First-principles data

Within DFT (r2SCAN), Pb2Bi2STe4 in R3m is found to have a hole effective mass (harmonic mean over directions) of 0.789 m0. monoclinic Zr3S3SeTe2 in Cm was studied in r2SCAN+D3(BJ), where its cell volume per atom equals 26.4 Å³/atom.